Calculated properties

Compound; Symmetry; System; Method; Result
RuFe2Ni; P4/mmm; on the lattice of RuFe2Pt; DFT (PBEsol); "mean NN distance 2.552 Å; average distance from the Ni site to its 14 nearest neighbors 2.719 Å"
Zr2GaBi; Amm2; shear strain of +4.5% between the [001] and [010] directions; DFT (PBEsol); "mean NN distance 2.748 Å; shortest Ga–neighbor distance in the first coordination shell 2.640 Å; longest Ga–neighbour distance in the first coordination sphere 2.863 Å"
La5Pb3Br; P63/mcm; on the lattice of La5Pb3Cl; DFT (PBEsol); "mean NN distance 3.216 Å; average distance from the Br site to its 8 nearest neighbors 3.153 Å"
ordered ZnS0.2Se0.6Te0.2; Imm2; +3% (001) biaxial strain, out-of-plane dimension fixed; DFT (PBEsol); "mean NN distance 2.486 Å; shortest Se–neighbor distance in the first coordination shell 2.493 Å; longest Se–neighbour distance in the first coordination sphere 2.501 Å"
PtPdAu2; P2/m; +1.5% strain along the [001] axis, no transverse cell relaxation; DFT (PBE); "mean NN distance 2.866 Å; shortest Pt–neighbor distance in the first coordination shell 2.866 Å; longest Pt–neighbour distance in the first coordination sphere 2.898 Å"
lead sulfide; Pnma; constrained to the SnS lattice; rVV10; "mean NN distance 2.881 Å; average distance from the Pb site to its 3 nearest neighbors 2.922 Å"
tantalum; Im-3m; shear strain of +2.25% between the [110] and [001] directions; DFT (PBE); "mean NN distance 2.844 Å; shortest Ta–neighbor distance in the first coordination shell 2.844 Å; longest Ta–neighbour distance in the first coordination sphere 2.905 Å"
Cd2AsCl; -; sheet; DFT (PBE); "mean NN distance 2.643 Å; vertical distance between the top and bottom atoms 3.749 Å; unit cell dimension a 4.486 Å; average distance from the Cl site to its 3 nearest neighbors 2.808 Å"